With DFT-r2SCAN, we obtain for BaGa2AlSi in Imm2 a ΔEf of -0.4 eV atom⁻¹.

With DFT-r2SCAN, we obtain for Sc5Mg4Cu in P4/mmm a ΔEf of -0.1 eV atom⁻¹.

With DFT-r2SCAN, we obtain for HfRh2 in Pnma a ΔEf of -0.9 eV atom⁻¹.

With DFT-r2SCAN, we obtain for CaCu2O4 in Pbcm a ΔEf of -1.5 eV atom⁻¹.

Calculations on K3Y3PuS8 in R-3m with r²SCAN+rVV10 yield a ΔEf of -2.1 eV atom⁻¹.

With DFT-r2SCAN, we obtain for rhombohedral Y₂InC in R3̄m, no. 166 a ΔEf of -0.5 eV atom⁻¹.

Calculations on monoclinic BiCuIrO₆ in Pc, no. 7 with r²SCAN+U yield a ΔEf of -0.9 eV atom⁻¹.

With DFT-r2SCAN, we obtain for rhombohedral Sr₂AuO₂F in R3̄m, no. 166 a ΔEf of -2.6 eV atom⁻¹.

With DFT-r2SCAN, we obtain for tetragonal Sc₃CoRu₂ in P4/mmm, no. 123 a ΔEf of -0.5 eV atom⁻¹.

Calculations on orthorhombic NiPd₆Au₅ in Immm, no. 71 with DFT-r2SCAN yield a ΔEf of -0.1 eV atom⁻¹.

Calculations on Heusler ScPt₂Al with DFT-r2SCAN yield a ΔEf of -1.2 eV atom⁻¹.

With DFT-r2SCAN, we obtain for monoclinic NbFe₂Ni₈ in C2/m, no. 12 a ΔEf of -0.1 eV atom⁻¹.

Calculations on tetragonal ScMo in P4/nmm, no. 129 with DFT-r2SCAN yield a ΔEf of 0.0 eV atom⁻¹.

Experiment gives Ta2Al (P42/mnm) a formation enthalpy of -34.2 kJ/mol (298 K, Knudsen effusion mass spectrometry). With DFT-r2SCAN, we obtain for tetragonal Ta₂Al in I4₁/amd, no. 141 a ΔEf of -0.2 eV atom⁻¹.

Calculations on CoTh2I2 in C2/m with r²SCAN+rVV10 yield a ΔEf of -0.9 eV atom⁻¹.

With DFT-r2SCAN, we obtain for trigonal Li₂CoZnH₆ in P3̄m1, no. 164 a ΔEf of -0.2 eV atom⁻¹.

With DFT-r2SCAN, we obtain for monoclinic Sr₃Ca₂Au₂ in C2/m, no. 12 a ΔEf of -0.5 eV atom⁻¹.

Calculations on tetragonal Y₄GeBi₂ in I4̄2d, no. 122 with r²SCAN+rVV10 yield a ΔEf of -1.0 eV atom⁻¹.

Calculations on tetragonal Zr₆ZnGa in P4/mmm, no. 123 with DFT-r2SCAN yield a ΔEf of -0.2 eV atom⁻¹.

Calculations on MgIr2Zn3 in Cmmm with DFT-r2SCAN yield a ΔEf of -0.3 eV atom⁻¹.

With r²SCAN+rVV10, we obtain for orthorhombic In₂AlF₅ in Cmcm, no. 63 a ΔEf of -2.8 eV atom⁻¹.

Calculations on Cu4Ag3 in C2/m with DFT-r2SCAN yield a ΔEf of 0.1 eV atom⁻¹.

With DFT-r2SCAN, we obtain for monoclinic Li₁₁GeAs₅ in Cm, no. 8 a ΔEf of -0.7 eV atom⁻¹.

With DFT-r2SCAN, we obtain for EuNi5P3 in Cmcm a ΔEf of -0.8 eV atom⁻¹.

With DFT-r2SCAN, we obtain for orthorhombic SrCaAg₃ in Cmcm, no. 63 a ΔEf of -0.3 eV atom⁻¹.

With DFT-r2SCAN, we obtain for trigonal K₂SnAs₂O₆ in P3̄m1, no. 164 a ΔEf of -1.7 eV atom⁻¹.

With DFT-r2SCAN, we obtain for orthorhombic Sr₇GeN₆ in Pbcn, no. 60 a ΔEf of -0.8 eV atom⁻¹.

With r²SCAN+U, we obtain for triclinic CuFe₂V₃O₁₂ in P1̄, no. 2 a ΔEf of -1.9 eV atom⁻¹.

Calculations on monoclinic LiBi₂PaO₆ in P2₁/c, no. 14 with DFT-r2SCAN yield a ΔEf of -2.3 eV atom⁻¹.

With DFT-r2SCAN, we obtain for Sr6Pt2In in Immm a ΔEf of -0.6 eV atom⁻¹.

Calculations on tetragonal Nb₃VRu₄ in P4/mmm, no. 123 with DFT-r2SCAN yield a ΔEf of -0.3 eV atom⁻¹.

With DFT-r2SCAN, we obtain for CaBi3O6 in R-3 a ΔEf of -1.6 eV atom⁻¹.